{"compound": "corundum (Al2O3)", "system": "Cu interstitial neighboring N on the O site, charge -1, spin 1/2, about C1 symmetry, nucleus: O with 4 Al at 1.85 to 2.08 Å, 2.08 Å from the atom with the most spin", "method": "r2SCAN on HSE06 geometries", "remark": "this charge is never the stable one; the sign means little, as η is near 1", "e²qQ/h for ¹⁷O [MHz]": 2.48}
{"compound": "O_i near the SiO2/GaN(1-100) interface", "system": "5.4 Å into the GaN from interface 1, bonded to 4 Ga at charge +2, bonded to 1 Ga + 1 N at charge 0", "method": "HSE", "remark": "one site in one model; the defect moves or rebonds away from this site", "integrated spin density in charge state +1 [μB]": 1, "minimum bond length at the O atom (O–Ga bond), charge state +1 [angstrom]": 1.974, "IAO atomic charge of O for the defect in charge state +1 [e]": -0.71, "largest local magnetic moment by Hirshfeld analysis, on N, charge state +1 [μB]": 0.55}
{"compound": "amorphous mixed oxide of indium, gallium and zinc in the atomic proportions 1:3:6", "system": "Ga atom (bonded to 4 O; 3.72 Å from the defect) at an O vacancy holding one H (charge -1; as H on metal; the missing O was bonded to 1 Ga and 3 Zn; nearest metals Zn at 1.5 Å, Ga at 1.7 Å, Zn at 2.0 Å, Zn at 2.3 Å and Ga at 3.4 Å)", "method": "LAK on r2SCAN geometries", "remark": "such values missed their lab check; a learned potential made the glass; metals trap two of the electrons, and in HSE06 such forms are almost never as stable as charge +1", "C_Q (e²qQ/h) of ⁷¹Ga [MHz]": 20.1}
{"compound": "elementary step AlH(CH3)2Cl* + TiCl3* → Ti(CH3)Cl3* + AlH(CH3)Cl* on Al-terminated Al3Ti(110)", "method": "harmonic transition-state theory on r2SCAN+rVV10//rev-vdW-DF2", "remark": "the same calculation in rev-vdW-DF2 missed its lab check on barriers; a lower path, on which other bonds change too, may exist", "300 °C reverse rate constant per site at unit coverages, log10(k/s⁻¹)": 2.3}
{"compound": "AlN", "system": "N vacancy neighboring Ge on the Al site, charge state +1, total spin 1/2, point group approx. Cs", "method": "HSE", "sum of Al atomic spin populations [electrons]": 0.45, "sum of Ge atomic spin populations [electrons]": 0.23, "sum of N atomic spin populations [electrons]": 0.33}
{"compound": "amorphous mixed oxide of indium, gallium and zinc in the atomic proportions 5:1:6", "system": "O atom (bonded to 2 In and 2 Zn; 3.59 Å from the defect) (the higher in coupling of 2 such) at interstitial H (charge -1; as a hydroxyl; nearest metals Zn at 2.3 Å, Zn at 2.4 Å, Zn at 2.5 Å, In at 2.5 Å and Zn at 2.8 Å)", "method": "LAK on r2SCAN geometries", "remark": "such values missed their lab check; a learned potential made the glass; it may ionize in a larger cell; metals trap two of the electrons, and in HSE06 such forms are almost never as stable as charge +1", "¹⁷O NMR quadrupolar coupling parameter C_Q [MHz]": 2.56}
{"compound": "hydroxyl-covered (0001) face of hexagonal La2O3 with an areal density of 10.0 OH nm⁻²", "system": "reaction O-Ta(NtBu)(NEt2)2* + H2O → O-Ta(NtBu)(NEt2)(OH)* + HNEt2 (co-reactant's ligand exchange; following O-H* + Ta(NtBu)(NEt2)3 → O-Ta(NtBu)(NEt2)2* + HNEt2; the grafted Ta is bonded to one O and one OH of the surface), surface cell area 1.20 nm²", "method": "r2SCAN+rVV10", "Ta-O internuclear distance across the new bond in the optimized product structure [angstrom]": 2.05}
{"compound": "Si(100)-(2×1), with one Cl on each dimer atom", "system": "etch step (*Si)SiCl3 + *Si-Cl → *Si-*Si + SiCl4(g), where the two that stay were already bonded before the step (SiCl4 leaving, with a neighbour's Cl; once the site has reacted with 2 Cl2; Ge in place of one of the site's Si neighbours), 1.18 nm² cell", "method": "RPBE//r2SCAN+rVV10", "remark": "r2SCAN+rVV10 missed its lab check on barriers; includes the strain of a crowded layer; other bonds change too", "ΔE‡ from an intermediate [eV]": 0.41, "reverse barrier from the adsorbed products [eV]": 2.63}
{"compound": "adlayer of EtCp on Al-terminated Ni2Al3(10-11)", "system": "1.93 nm² surface supercell", "method": "rev-vdW-DF2", "WF at 0.5 per nm² [eV]": 3.74, "Δq_Bader per adsorbate (mean, negative for electron gain) at 0.5 nm⁻² [e]": -1.92, "WF at 1.0 per nm² [eV]": 3.67, "Δq_Bader per adsorbate (mean, negative for electron gain) at 1.0 nm⁻² [e]": -1.91, "WF at 1.6 per nm² [eV]": 3.46, "Δq_Bader per adsorbate (mean, negative for electron gain) at 1.6 nm⁻² [e]": -1.98}
{"compound": "HI adsorbed on Si/Ti-terminated Ti5Si3(0001)", "method": "rev-vdW-DF2", "remark": "the program warned about an electronic state; some starts fell apart, so it may be short-lived", "adsorption-induced change in zero-point energy [eV]": 0.01, "q_ads (Bader) [e]": -0.29, "ΔΦ upon adsorption (1 adsorbate per 1.44 nm²) [eV]": -0.22, "highest harmonic vibrational frequency of the adsorbate [cm-1]": 1423}
{"compound": "the gas-phase oxidative addition Rh(acac) + H2S → RhH(acac)(SH)", "system": "acac: acetylacetonate", "method": "PBE0-D3(BJ)//ωB97X-D3(BJ)", "remark": "the same calculation in ωB97M-V missed its lab check on transition metals' reaction enthalpies; a ground state's spin is unsure", "reaction enthalpy ΔH_r (298 K) [kJ/mol]": -152.9}
{"compound": "Aurivillius-phase Ta2Bi2SrO9", "space_group": "Cmc21", "system": "Sc on the Ta site, atoms exchanged with reservoirs of the pure elements", "method": "HSE", "remark": "a hybrid suits this metal reservoir poorly; not checked against measurements", "energy of defect formation with the Fermi level at the gap centre [eV]": 1.37, "equilibrium charge state for a mid-gap Fermi level [e]": -2, "E_f(q = +2, E_F = E_VBM) [eV]": 1.31, "E_f(q = +1, E_F = E_VBM) [eV]": 2.14, "E_f(q = -2, E_F = E_VBM) [eV]": 5.13}